Simulation summary

Formula  System  Functional  Remark  Result
α-cristobalite SiO2(101) slab bearing 4.9 single silanols (≡Si-OH) per square nanometer of surface  band of the antisymmetric N-H stretch of weakly hydrogen-bonded NH2 bonded to N (one mode per cell) at the reacting site after the step O-MoCl4* + N2H4 → O-MoCl3(NHNH2)* + HCl (earlier: MoCl5 binds at O-H and loses Cl as HCl), 1.6 nm² cell  rev-vdW-DF2  such values missed their lab check in r2SCAN+rVV10; the product may have lower forms  harmonic frequency 3477 cm⁻¹
β-Si3N4(0001) covered with NH2 (6.0 nm⁻²) and NH (6.0 nm⁻²)  band of the scissor of NH2 bonded to Hf (2 modes per cell) at the reacting site after the step N-Hf(NH2)(NEtMe)2* + NH3 → N-Hf(NH2)2(NEtMe)* + HNEtMe (earlier: Hf(NEtMe)4 binds at N-H and loses NEtMe as HNEtMe, then NH3 replaces the grafted group's NEtMe with NH2, releasing HNEtMe), 1.5 nm² cell  r²SCAN+rVV10  such values missed their lab check in r2SCAN+rVV10; the product may have lower forms  intensity-weighted band centre (harmonic) 1534 cm⁻¹; harmonic freq. (deuterated, H → D) 1142 cm⁻¹
fully passivated Si(100)-2×1 with one NH2 on each dimer atom along one side of the row and one H on each along the other  band of the rock of NH2 bonded to Si (2 modes per cell) at the reacting site before the step N-H* + Hf(NEtMe)4 → N-Hf(NEtMe)3* + HNEtMe, 1.2 nm² cell  r²SCAN+rVV10  -  intensity-weighted band centre (harmonic) 874 cm⁻¹; harmonic freq. (deuterated, H → D) 663 cm⁻¹
hydroxylated (0001) surface of α-Al2O3 at a bridging OH coverage of 15.3 nm⁻²  band of the Mo-Cl stretch of Cl bonded to Mo (3 modes per cell) at the reacting site after the step O-H* + MoCl5 → O-MoCl4* + HCl, 1.4 nm² cell  r²SCAN+rVV10  such values missed their lab check in r2SCAN+rVV10; the product may have lower forms; less sure, as it couples to atoms that were held  intensity-weighted band centre (harmonic) 359 cm⁻¹; harmonic freq. (deuterated, H → D) 352 cm⁻¹
amorphous InGaZnO4 with 6.9 OH per nm²  band of the Ga-O stretch of O bonded to Ga and Si (mixed with the symmetric Si-C stretch of CH3 bonded to Si; Si-O stretch of O bonded to Ga and Si; one mode per cell) at the reacting site before the step O-H* + O-SiMe2(NMe2)* → (O)2SiMe2* + HNMe2 (earlier: SiMe2(NMe2)2 binds at O-H and loses NMe2 as HNMe2), 1.2 nm² cell  DFT (PBEsol)  such values missed their lab check in r2SCAN+rVV10; one small patch, and a learned potential made the glass  harmonic frequency 480 cm⁻¹
4H-SiC  Ti_Si–Si_C pair, 4H polytype, charge +3, Cs symmetry, local vibrational mode: the highest of 6, in a phonon gap  RPBE at r²SCAN's lattice  its lab check passed, but had no case like this; the ground state's spin is unsure  harmonic vibrational frequency 722 cm⁻¹
Ge(100)-(2×1), with one OH and one H on each dimer, and every OH on the same side of the row  band of the rock of CH3 bonded to C (mixed with the rock of CH3 bonded to N; C-C stretch of CH3 bonded to C; the higher in wavenumber of 2 such; 4 modes per cell) at the reacting site after the step O-H* + Hf(NEtMe)4 → O-Hf(NEtMe)3* + HNEtMe, 1.3 nm² cell  r²SCAN+rVV10  the product may have lower forms  intensity-weighted band centre (harmonic) 1082 cm⁻¹
AlN  H_i–Ti_Al pair, charge -1, Cs symmetry, local vibrational mode: the 2nd highest of 3  RPBE at r²SCAN's lattice  -  harmonic vibrational frequency 1513 cm⁻¹
GaN  V_N–S_N pair, charge +1, C1 symmetry, local vibrational mode: the highest of 3, in a phonon gap  PBEsol at r²SCAN's lattice  its lab check passed, but had no case like this  harmonic vibrational frequency 387 cm⁻¹
GaAs  Te_As–N_As pair, charge +1, Cs symmetry, local vibrational mode: the 2nd highest of 3  PBEsol at r²SCAN's lattice  -  vibrational wavenumber in the harmonic approximation using a cell with 64 sites and a single k point 440 cm⁻¹